First-principles data

Q: What does r2SCAN give for Cs2K4Mg2O5 (C2/m)?
A: The electron DOS effective mass is 0.44 m_0, the effective conduction band density of states (300 K) is 7.3e+18 cm^-3, the energy distance from the lowest conduction band to the next is 1.79 eV, the hole effective mass is 20 m_0, the hole density-of-states effective mass is 15 m_0 and the N_v at 300 K is 1.5e+21 cm^-3.